Computed values

Na9 O7 P1 (P-4m2, #115) / PBEsol / volume: 16.1 Å³ per atom
Cd2Al2Te5 (C2), (001) surface / r2SCAN+rVV10 / E_vac − E_VBM: 5.60 eV